Computed values

* LaNiCu11 (P-1), neutral Cu vacancy (next to 9 Cu, 2 La and 1 Ni), 26-atom cell, from the pure elements: SevenNet-0 (machine-learned potential) defect formation energy 0.91 eV
* MgY2Cu2 (P4/mbm), neutral Y interstitial, 30-atom cell, from the pure elements: r²SCAN (remark: doubtful) defect formation energy 1.93 eV